Simulation summary

Within r2SCAN+rVV10, the reaction As-Se + H2 → As-H + H-Se of one molecule with one As-Se bond in amorphous As2Se3 (at one 2.52 Å bond picked for a low product, with the attacked As bonded to 3 Se, and the leaving Se to 2 As at an angle of 87° to the bond, at the transition state) (remark: a learned potential made the glass) is found to have an imaginary-mode wavenumber with the rest of the host held rigid of 1056 cm-1, an interatomic distance from the attacked As center to the leaving-group Se of 2.83 Å, a distance between the attacked As and the attacking H of the molecule of 1.80 Å, an internuclear distance r between the attacking and transferred H atoms of the molecule of 1.07 Å and a leaving Se–transferred H separation of 1.74 Å.
Within LAK with a full core hole on r2SCAN geometries, an O atom (neighbours Ga at 1.86 Å (which has 4 O), Ga at 1.91 Å (5 O), In at 2.17 Å (5 O)) in amorphous In-Ga-Zn oxide (In:Ga:Zn = 1:4:1) (defect-free, quenched sample 3, 1 eV broadening, energy scale calibrated to ZnO's measured peak) (remark: such values missed their lab check; a learned potential made the glass) is found to have an O K-edge XANES peak energy (peak 5 of 5) of 545.9 eV.
a bilayer of SnSSe (S-Sn-Se from the bottom) on SnSSe (Se-Sn-S from the bottom) in AcB CbA stacking (sites labeled bottom to top, uppercase for anions and lowercase for cations) was studied in DFT (LDA) (remark: not checked against measurements), where its valence band edge E$_v$ relative to the vacuum above the top surface equals -6.147 eV and its conduction band minimum relative to the top vacuum level equals -5.555 eV.
Within hybrid DFT (HSE06), hafnium-site silicon next to hafnium-site scandium in baddeleyite-type hafnium oxide (charge -2, spin 1/2, about C1 symmetry, nucleus: O with 3 Hf at 2.06 to 2.15 Å, 2.78 Å from the atom with the most spin) is found to have a spin-up minus spin-down p occupation in the atom's PAW sphere of 0.011 electrons.